Calculated properties

Task: estimate the SevenNet-0 (machine-learned potential) result for a rhodium substitutional (Rh_Co) (16-fold site) in Co (Fd-3m) (1-in-24 replacement).
Answer: substitution energy -0.21 eV

Task: estimate the GGA-PBE result for AuInSn (C2/m).
Answer: density of states within about 0.2 eV of the Fermi level 0.390 states/eV per atom